Calculated properties

clean cubic TaN(100) in a distorted geometry, surface Ta atom (bonded to 5 N, and to O of the adsorbate; 0.6 Å below the adsorbate-free surface's top heavy atom; one of 2 alike) beside intact adsorbed HCOOH, coverage 0.65 × 10¹⁴ cm⁻² by PBEsol ΔSCF on r2SCAN+rVV10 geometries (remark: its lab check passed, but had no case like this; the thin slab distorts; the surface is metastable, as it has a lower form; the slab is probably too thin, so it may be 0.4 eV off; its calibration, in a metal, may not carry over; at best metastable, as a reacted form is lower) -> Ta 4f7/2 XPS peak position on a Fermi-referenced binding-energy scale calibrated with one measured line 23.71 eV